{"compound": "α-quartz germanium oxide", "space_group": "P3121", "system": "Al_{Ge} defect, charge +1, spin 1, about C2 symmetry, nucleus: Ge with 4 O at 1.73 to 1.76 Å, 4.02 Å from the atom with the most spin, mean of 2 alike", "method": "DD-PBE0 on HSE06 geometries", "⁷³Ge quadrupolar coupling constant [MHz]": -17.0, "N↑ − N↓ in the atom's Voronoi cell [electrons]": 0.000}
{"compound": "monoclinic zirconium oxide", "space_group": "P21/c", "system": "Ge_{Zr}–Mg_{Zr}, charge -1, spin 1/2, about C1 symmetry, nucleus: Ge with 6 O at 1.85 to 2.04 Å, part of the defect, 1.85 Å from the atom with the most spin", "method": "DD-PBE0 on HSE06 geometries", "remark": "this charge is never the stable one", "⁷³Ge quadrupolar coupling constant [MHz]": 9.36, "N↑ − N↓ in the atom's Voronoi cell [electrons]": -0.005}